N2 Ta1 V1 [No. 187] by r²SCAN+SOC → density of states within about 0.2 eV of the Fermi level 0.057 states/eV per atom
L12 Fe3Ga [Pm-3m] by LDA → density of states within about 0.2 eV of the Fermi level 0.644 states/eV per atom, mean Fermi velocity 2.549 10⁵ m/s, spin polarisation near the Fermi level 3.18 %, largest spin moment on one atom 2.196 μB [measured: Fe3Ga (Fm-3m): ordered moment 1.5 μB (for Fe, 298 K, site A)]
Ni1 Ru2 [No. 67], in the Fe₂Ni lattice by PBEsol → density of states within about 0.2 eV of the Fermi level 1.600 states/eV per atom
Ga2 Li1 Ru1 [No. 225] by r2SCAN → density of states within about 0.2 eV of the Fermi level 0.407 states/eV per atom, mean Fermi velocity 7.250 10⁵ m/s